Task: estimate the B2GP-PLYP-D3(BJ)//ωB97X-D3(BJ) result for gaseous Re(OH)2 (name: dihydroxorhenium) (remark: not checked against measurements; a ground state's spin is unsure).
Answer: adiabatic ionization energy 7.48 eV and vertical electron affinity (VEA) 0.51 eV

Task: estimate the r²SCAN+rVV10 result for the band of the S-C stretch of CH2 bonded to C and S (mixed with the skeletal bend at Ru bonded to 9 Ru and S; one mode per cell) at the reacting site after the step EtSH → SEt* + H* (EtSH dissociates at a bond to H) on pristine Ru(0001) (supercell cross-section 1.0 nm²) (remark: the product may have lower forms).
Answer: average interatomic distance in the bonds that stretch 1.835 Å, Cartesian IFC between the bonded atoms in the bond direction 8.2 eV/Å² and proportion of the band due to the named motion 50 %

Q: What does r²SCAN+rVV10 give for the reaction Ga* + B(CH3)3(g) → [1 B in Ga's place]* + Ga(CH3)3(g) at a top Ga atom (originally bonded to 3 O) on clean β-Ga2O3(010) surface (1.37 nm^2 surface supercell) (remark: not checked against measurements; the surface is metastable, as it has a lower form)?
A: The reaction energy for the conversion step is -0.87 eV.

Task: estimate the HSE06 (relaxed in HSE06) result for interstitial N2 in amorphous Ga-Zn-O (Ga:Zn = 2:1) (void-adjacent site where it sits as molecular N2 in charge state 0, neither N bonded to a metal, EF at the CBM, relative to N2 gas) (remark: a learned potential made the glass; not checked against measurements; without dispersion; one site in one model).
Answer: E^f (q = 0) 0.33 eV

Task: estimate the ωB97X-D3(BJ) result for gaseous SiH(NsBu2) (name: (di-sec-butylamido)hydridosilicon).
Answer: zero-point energy 7.147 eV

Task: estimate the RPBE on rev-vdW-DF2 geometries result for single Sn atom on freestanding 1H-phase NbS2 monolayer with two S vacancies on opposite faces at nearest sites (remark: not checked against measurements).
Answer: through-plane migration barrier across the sheet from the landing site 2.11 eV

Q: What does rev-vdW-DF2 give for gaseous Ru3(CO)10(NO)2 (from the crystal with space group P21/c, 4 formula units per primitive cell)?
A: The dipole moment magnitude is 0.02 D, the average Ru–C bond length is 1.931 Å, the average Ru–N bond length is 2.057 Å, the mean Ru-Ru bond length is 2.915 Å and the mean bridged Ru-Ru distance is 3.176 Å.

Q: What does r²SCAN + Boltzmann transport with a constant relaxation time give for rhodium diselenide (space group Pnma) (r2SCAN-relaxed structure, b < c < a) (remark: this method missed its lab check on Hall coefficients for a constant mean free path; it has a gap, or nearly one, in some functional, so may be no metal)?
A: The ordinary RH at 295 K (H ∥ a, low-field limit, negative if electron-like) is -46.2 ×10⁻¹⁰ m³/C, the ordinary RH (B ∥ b, B → 0, 295 K) is -126 ×10⁻¹⁰ m³/C, the normal Hall coefficient at 295 K in a weak magnetic field parallel to c (negative for n-type conduction) is -73.8 ×10⁻¹⁰ m³/C and the orientation-averaged normal Hall coefficient at 295 K (low field, negative for n-type conduction) is -81.9 ×10⁻¹⁰ m³/C.

Q: What does HSE06-D3(BJ)//r²SCAN+rVV10 give for the reaction C5H13O2Si* + H2 → C5H14O2Si + H* at a full inhibitor layer of trimethoxy(propyl)silane (bound by Si(nPr)(OMe)3 + H* → SiC5H13O2* + CH4O; 2.5 per nm²) on OH-terminated amorphous HfO2 (6.7 OH nm⁻²) (simulation cell cross-section 1.19 nm²) (remark: r2SCAN+rVV10 missed its lab check on layers' densities and losses; a higher saddle may lie on the way; one patch of a glass that a learned potential made; the reference surface relaxed to a lower form)?
A: The surface reaction barrier starting from the adsorbed state is 1.97 eV and the ETS − E(separated reactants) is 1.91 eV.

Task: estimate the ωB97X-D3(BJ) result for gaseous SiFCl2Br (name: bromodichlorofluorosilane).
Answer: Hirshfeld charge q(Si) 0.39 e, Hirshfeld charge q(F) -0.18 e, partial charge per Cl atom (Hirshfeld) -0.08 e and Hirshfeld charge q(Br) -0.06 e

Q: What does harmonic transition-state theory on optB88-vdW//rev-vdW-DF2 give for Ir(PF3)4* dissociation into Ir(PF3)3* and PF3* on the Al/Ir-terminated IrAl(110) surface (remark: the same calculation in rev-vdW-DF2 missed its lab check on barriers; the saddle is mainly another motion than the bond's breaking)?
A: The log10 of the forward rate constant in s⁻¹ at 200 °C is 11.2, the log10 of the forward rate constant in s⁻¹ at 300 °C is 11.4, the log10 of the forward rate constant in s⁻¹ at 400 °C is 11.5 and the log10(k_rev/s⁻¹) at 300 °C, per site at unit coverages is -8.8.

Task: estimate the r²SCAN on r²SCAN+rVV10 geometries result for a C atom (bonded to H, N and 2 C; one of 2 alike) of intact adsorbed SiH3(NiPr2) on Si(100)-p(2×2) (clean, buckled dimers) (areal coverage of 0.85 per square nanometer) (remark: at best metastable, as a reacted form is lower).
Answer: C Bader charge (ground state) 0.36 e, C Bader charge (core-hole state, incl. hole charge) -0.74 e and increase in the adsorbate's Bader electron population with the core hole (an overestimate of the charge transfer) 0.17

Q: What does DLPNO-CCSD(T)/CBS//B3LYP-D4 plus ωB97M-V/SMD solvation with no outer waters give for the aqueous equilibrium [Au(H2O)4]³⁺ + C6H5N3 ⇌ [Au(C6H5N3)(H2O)3]³⁺ + H2O (ligand, in any protonation state: benzotriazole) (remark: the same calculation in ωB97M-V/SMD missed its lab check; the method's mean absolute error on like measurements is 9.5 log units)?
A: The log10 of the association constant at 25 °C is 13.5.

Task: estimate the CCSD(T) with measured sublimation enthalpies and rev-vdW-DF2's formation energy of the solid result for the reaction Ti(C6H6)2(g) + 2 SiH2Cl2(g) → TiSi2(s) + 2 C6H6(g) + 4 HCl(g).
Answer: ΔH(298 K) of reaction 1.09 eV

Task: estimate the PBEsol + dilute-defect thermodynamics with r²SCAN vibrations result for an Al interstitial (Al_i) in Al3Y (space group P63/mmc) (lowest-energy non-dumbbell interstitial found, in an open site) (remark: not checked against measurements).
Answer: log10 of the equilibrium defect site fraction (per lattice site) at 400 °C, on-stoichiometry -21.9, log10 of the equilibrium defect concentration per lattice site at 400 °C with 0.2 at.% excess Al -19.7 and log10 of the equilibrium defect concentration per lattice site at 400 °C with 0.2 at.% excess Y -25.3

Q: What does r²SCAN+rVV10 give for yttrium-doped wurtzite Al0.67Sc0.33N (16.7% of cation sites) ((0001) film, in-plane biaxial strain -1%, a single quasi-random Al24Sc16Y8N48 configuration) (remark: not checked against measurements)?
A: The basal-plane static dielectric constant at fixed strain is 10.54 and the static dielectric tensor component ε33 at fixed strain is 14.76.